Calculations on an N atom (bonded to 2 H, and to Ti of the surface) of intact adsorbed NH2 on TiN(111), with a full layer of NH in the places of the next N (coverage 1.08 per nm²) with r2SCAN ΔSCF on r2SCAN+rVV10 geometries (remark: not checked against measurements; an idealized termination; at best metastable, as a reacted form is lower; a bond of the surface opens) yield a nitrogen 1s chemical shift (initial-state part, relative to nitrogen bonded to 3 H in NH₃ vapour, after adding the work function of the surface without adsorbates) of -0.68 eV.